CoPS (Pca21) by HSE12s (remark: doubtful) => hole effective mass mh* harmonically averaged over directions 0.358 mₑ
Cd4AtCl7 (P1, no. 1) by WC (remark: doubtful) => hole effective mass mh* harmonically averaged over directions 1.800 mₑ